- Ta(110) (clean surface), surface Ta atom (bonded to 14 Ta, and to N of the adsorbate; 2.2 Å below the adsorbate-free surface's top heavy atom) beside reacted NO (split into N (on Ta) and O (on Ta)), coverage 0.81 per nm²: RPBE ΔSCF on r²SCAN+rVV10 geometries (remark: other products may be lower) binding energy of the Ta 4f7/2 photoemission line (zero at the Fermi level, calibrated using one measured line) 21.99 eV, ΔBE(Ta 4f7/2) vs. the substrate peak 0.42 eV
- bare cubic TaN(100), distorted, surface Ta atom (bonded to 5 N, and to C of the adsorbate; 0.5 Å below the adsorbate-free surface's top heavy atom) beside reacted CH3F (split into CH3 (on Ta) and F (on Ta)), coverage 0.65 per nm²: PBEsol ΔSCF on r²SCAN+rVV10 geometries (remark: its lab check passed, but had no case like this; the thin slab distorts; the surface is metastable, as it has a lower form; the slab is probably too thin, so it may be 0.4 eV off; its calibration, in a metal, may not carry over; other products may be lower) binding energy of the Ta 4f7/2 photoemission line (zero at the Fermi level, calibrated using one measured line) 23.56 eV